Crystal  Case  Functional  Remark  Result
aqueous equilibrium [Ce(H2O)8]³⁺ + C4H4O4²⁻ ⇌ [Ce(C4H4O4)(H2O)8]⁺  ligand, in any protonation state: succinate  ωB97M-V/SMD//B3LYP-D4 with no outer waters  this method missed its lab check; the method's mean absolute error on like measurements is 9.3 log units  decadic logarithm of the complexation constant at 25 °C 14.3; standard reaction free energy ΔG° at 25 °C -81.4 kJ/mol
the aqueous equilibrium [Fe(H2O)6]³⁺ + C6H8N3O2⁻ ⇌ [Fe(C6H9N3O2)(OH)(H2O)3]²⁺ + 2 H2O  ligand, in any protonation state: L-histidinate  r²SCAN-D4/SMD//B3LYP-D4 with no outer waters  the same calculation in ωB97M-V/SMD missed its lab check; the method's mean absolute error on like measurements is 10.1 log units  decadic logarithm of the complexation constant at 25 °C 33.0
aqueous complex-formation reaction Co(C₅H₇O₂)(H₂O)₄⁺ + C₅H₇O₂⁻ = Co(C₅H₇O₂)₂(H₂O)₂⁰ + 2 H₂O  ligand, in any protonation state: acetylacetonate  ωB97M-V/C-PCM//B3LYP-D4 with no outer waters  the same calculation in ωB97M-V/SMD missed its lab check  decadic logarithm of the complexation constant at 25 °C 15.6
aqueous-phase complex formation equilibrium [Rh(H₂O)₆]³⁺ + C₂H₂N₃⁻ ⇄ [Rh(C₂H₃N₃)(OH)(H₂O)₄]²⁺ + H₂O  ligand, in any protonation state: 1,2,4-triazole  r²SCAN-D4/SMD//B3LYP-D4 with no outer waters  the same calculation in ωB97M-V/SMD missed its lab check; the method's mean absolute error on like measurements is 10.1 log units  decadic logarithm of the complexation constant at 25 °C 30.3
[Cu(C₆H₅N₃)(H₂O)₂]⁺(aq) + C₆H₅N₃(aq) ⇌ [Cu(C₆H₅N₃)₂(H₂O)]⁺(aq) + H₂O  ligand, in any protonation state: benzotriazole  r²SCAN-D4/SMD//B3LYP-D4 with no outer waters  the same calculation in ωB97M-V/SMD missed its lab check; the method's mean absolute error on like measurements is 10.1 log units  decadic logarithm of the complexation constant at 25 °C 3.2
reaction of aqueous [SnCl(H₂O)₃]⁺ with Cl⁻ yielding dissolved [SnCl₂(H₂O)] plus 2 H₂O  -  ωB97M-V/SMD//B3LYP-D4 with 12 explicit outer waters  this method missed its lab check; the method's mean absolute error on like measurements is 2.5 log units  decadic logarithm of the complexation constant at 25 °C 0.9; standard reaction free energy ΔG° at 25 °C -4.9 kJ/mol
reaction [Fe(H₂O)₆]³⁺ + C₄H₁₃N₃ ⇌ [Fe(C₄H₁₄N₃)(OH)(H₂O)₃]³⁺ + 2 H₂O in aqueous solution  ligand, in any protonation state: diethylenetriamine  r²SCAN-D4/SMD//B3LYP-D4 with 12 explicit outer waters  the same calculation in ωB97M-V/SMD missed its lab check; the method's mean absolute error on like measurements is 2.9 log units  decadic logarithm of the complexation constant at 25 °C 14.8
anation of [Ag(H₂O)₄]⁺ by Br⁻ to yield [AgBr(H₂O)₃] and H₂O in aqueous medium  -  r²SCAN-D4/SMD//B3LYP-D4 with 12 explicit outer waters  the same calculation in ωB97M-V/SMD missed its lab check; the method's mean absolute error on like measurements is 2.9 log units  decadic logarithm of the complexation constant at 25 °C 3.9
reaction of [Sc(H₃SiO₄)(H₂O)₅]²⁺ with H₃SiO₄⁻ in water to give [Sc(H₃SiO₄)₂(H₂O)₄]⁺ and H₂O  ligand, in any protonation state: silicate  r²SCAN-D4/SMD//B3LYP-D4 with 12 explicit outer waters  the same calculation in ωB97M-V/SMD missed its lab check; the method's mean absolute error on like measurements is 2.9 log units  decadic logarithm of the complexation constant at 25 °C 7.1
aqueous equilibrium [Ce(H2PO4)2(H2O)6]⁺ + H2PO4⁻ ⇌ [Ce(H2PO4)3(H2O)6]  ligand, in any protonation state: phosphate  LC-ωPBE-D3(BJ)/SMD//B3LYP-D4 with no outer waters  the same calculation in ωB97M-V/SMD missed its lab check; the method's mean absolute error on like measurements is 10.4 log units  decadic logarithm of the complexation constant at 25 °C 3.5
formation of [Ti(C₂H₆O₇P₂)(H₂O)₄]⁺ from [Ti(H₂O)₆]³⁺ and C₂H₆O₇P₂²⁻ in aqueous solution with release of 2 H₂O  ligand, in any protonation state: 1-hydroxyethane-1,1-diphosphonate  r²SCAN-D4/SMD//B3LYP-D4 with 12 explicit outer waters  the same calculation in ωB97M-V/SMD missed its lab check; the method's mean absolute error on like measurements is 2.9 log units  decadic logarithm of the complexation constant at 25 °C 8.4
reaction of [Ba(H₂O)₉]²⁺ with HO₂⁻ in water to give [Ba(HO₂)(H₂O)₈]⁺ and H₂O  ligand, in any protonation state: peroxide  ωB97M-V/SMD//B3LYP-D4 with 12 explicit outer waters  this method missed its lab check; the method's mean absolute error on like measurements is 2.5 log units  decadic logarithm of the complexation constant at 25 °C 0.5; standard reaction free energy ΔG° at 25 °C -2.6 kJ/mol